{"compound": "SrMgPt2Ga4", "space_group": "Amm2, No. 38", "method": "DFT-r2SCAN", "L* value": 81, "CIE 1976 a* coordinate": 2, "CIELAB b*": 5, "colour coordinate C* (CIELAB)": 5}
{"compound": "Sc6CP2S3", "space_group": "C2/m, No. 12", "method": "DFT-r2SCAN", "average Sc Bader charge [e]": 1.71, "average C Bader charge [e]": -2.24, "average P Bader charge [e]": -1.82, "average S Bader charge [e]": -1.46}